First-principles data

Calculations on a Ga atom (neighbours O at 1.84, 1.85 and 1.88 Å; H at 1.66 Å; nearest metal Ga at 3.10 Å; 1.66 Å from the defect) at an O vacancy holding one H (charge +1; as H on metal; the missing O was bonded to 3 Ga; nearest metals Ga at 1.7 Å, Ga at 2.1 Å, Ga at 2.2 Å, Ga at 3.4 Å and Ga at 3.6 Å) in amorphous indium-gallium oxide (1:5 In:Ga) with r2SCAN ΔSCF (remark: not checked against measurements; a learned potential made the glass; the structure isn't a minimum in HSE06; without the cell's charged background, about 0.2 eV higher per unit of positive charge) yield a ΔEB(Ga 2p) with respect to the pristine-film Ga average of 0.73 eV.
With r2SCAN ΔSCF, we obtain for a Ga atom (neighbours O at 1.88, 1.95, 2.03 and 2.11 Å; H at 1.55 Å; nearest metal Ga at 3.03 Å; 1.55 Å from the defect) at interstitial H (charge -1; as H on metal; nearest metals Ga at 1.6 Å, Ga at 2.7 Å, Ga at 3.2 Å, Ga at 3.2 Å and Zn at 3.4 Å) in amorphous gallium-zinc oxide (5:1 Ga:Zn) (remark: not checked against measurements; a learned potential made the glass; usually not the lowest form at this charge; includes a lasting rearrangement of the glass; without the cell's charged background, about 0.2 eV higher per unit of positive charge) a ΔEB(Ga 2p) with respect to the pristine-film Ga average of -0.61 eV.